Computed values

pyrite-type GeN₂ / DFT-r2SCAN (remark: doubtful) / hole mass (harmonic mean over directions): 0.491 m_e
BaSeBr [Immm] / MS1 / hole mass (harmonic mean over directions): 2.127 m_e
GaScN₂ [P-3m1] / DFT (LDA) (remark: doubtful) / hole mass (harmonic mean over directions): 0.352 m_e
LiLuO₂ [I4₁/amd] / DFT-PBEsol / hole mass (harmonic mean over directions): 0.893 m_e
LiLa₂AgO₂Te₂ [P-4m2] / DFT-PBEsol / hole mass (harmonic mean over directions): 0.400 m_e
Cd₄SSe₃ [Pmm2] / BLYP+D3(BJ) / hole mass (harmonic mean over directions): 0.207 m_e / shear modulus (Hill average): 11.10 GPa / Young's modulus (Hill average): 31.29 GPa / Poisson's ratio (Hill average): 0.409 / longitudinal speed of sound in a polycrystal: 3.638 km/s
HgN₃ [P2₁/c], under an applied pressure of 1.5 GPa / optB88-vdW / hole mass (harmonic mean over directions): 0.735 m_e
SrMg₂Sb₂O₈ [R-3], biaxial ε_∥ = +0.75%, (0001) plane / DFT-r2SCAN / hole mass (harmonic mean over directions): 2.730 m_e / energy relative to the unstrained cell: 0.776 meV/atom / mean in-plane stress, positive in tension: 1.403 GPa